Calculated properties

crystal; method; formation energy [eV/atom]
antiperovskite Li₃SeH; PET-MAD-S 1.6 (machine-learned potential); -0.99